DFT results

| compound | symmetry | system | theory | remark | result |
|---|---|---|---|---|---|
| C12H10Cl2ZnN2O4 | P-1 | - | PET-MAD-S 1.6+D3(BJ) (machine-learned potential) | - | volume 10.3 Å³/atom |
| NaAgBaFeV2O8 | P3m1 | +2% (0001) biaxial strain | TASK | doubtful: a missing or small moment may come from starting with too little spin, or none | calculated band gap 1.47 eV |
| Ag7Zr6F31 | R-3 | -1% uniaxial strain along [11-20] | r2SCAN+rVV10+SOC | - | electron effective mass 0.72 m_e |
| ordered TiS1.25Te0.75 | Pm | - | r2SCAN+rVV10 | doubtful: it includes the strain energy of another functional's geometry | formation energy -1.31 eV/atom |